Calculated properties

| crystal | system | method | remark | result |
|---|---|---|---|---|
| asymmetric 50.1° grain boundary (2 -3 0)/(-2 8 -7) (Σ39) in L12 Ni3Si | - | r2SCAN | - | excess volume per unit area 0.23 Å; minimum Si–Si separation 2.85 Å; minimum Si-Ni distance 2.15 Å; minimum Ni–Ni separation 2.28 Å |
| a-Ga-Zn-O (Ga:Zn = 1:1) containing an H_i defect | site average | HISS | a learned potential made the glass; not checked against measurements; in r2SCAN it would probably ionise first at some sites | lowest elementary-step migration energy of metal-bound H to another metal, charge -1 0.85 eV |
| low-density a-InGaZnO₄ (ρ = 5.24 g/cm³) | Ga atom (neighbours O at 1.83, 1.84 and 1.89 Å; nearest metal Zn at 2.99 Å; 1.81 Å from the defect) with the most spin in its sphere at an O vacancy (charge +1; the missing O was bonded to 1 In, 2 Ga and 1 Zn; nearest metals Ga at 1.8 Å, Ga at 1.9 Å, In at 2.7 Å, Zn at 2.9 Å and Zn at 3.7 Å) | r2SCAN | a learned potential made the glass; this form is never the stable one in HSE06 | s-channel spin population in the atom's projector augmented-wave sphere 0.094 electrons; p-projected spin density integrated over the atomic PAW sphere 0.105 electrons; d spin density integrated over the atom's PAW sphere 0.004 electrons |
| amorphous In-Ga-Zn-O (In:Ga:Zn = 1:3:2) | O atom (neighbours Ga at 1.84 Å (which has 5 O), Zn at 1.93 Å (4 O), Zn at 1.96 Å (4 O); 2.49 Å from the defect) at interstitial H (charge 0; as H on metal; nearest metals Zn at 1.8 Å, Ga at 1.9 Å, Ga at 2.8 Å, Ga at 2.8 Å and Zn at 3.1 Å) | HSE06 on r²SCAN geometries | a learned potential made the glass; this form is never the stable one in HSE06 | ¹⁷O isotropic hfcc -5.2 MHz; smallest-magnitude principal component of the oxygen-17 hyperfine interaction 16.2 MHz; ¹⁷O hyperfine tensor eigenvalue of second-largest magnitude 17.0 MHz; largest-magnitude principal component of the oxygen-17 hyperfine interaction -48.7 MHz |